Calculated properties

Pd2NiCu3O6 (space group #53) by r2SCAN => ΔE vs. competing phases 17 meV/atom
PdBe3Te4 (space group #115) by r²SCAN+rVV10 => ΔE vs. competing phases 47 meV/atom
Mg3K2Te4 (space group #8) by r²SCAN+rVV10 => ΔE vs. competing phases 21 meV/atom
BaThIr4Ge4 (space group P4/mmm) by r2SCAN => ΔE vs. competing phases 72 meV/atom, DOS(EF) 0.47 per eV per atom
TaAu3Te4 (space group #215) by r²SCAN+rVV10 => ΔE vs. competing phases 8 meV/atom
RhScO3 (space group #161) by r2SCAN => ΔE vs. competing phases 15 meV/atom
OsCoRe3 (space group #51) by r2SCAN => ΔE vs. competing phases 31 meV/atom, DOS(EF) 0.65 per eV per atom
ZnThSiO (space group #129) by HSE06 (remark: with spin-orbit coupling) => ΔE vs. competing phases 42 meV/atom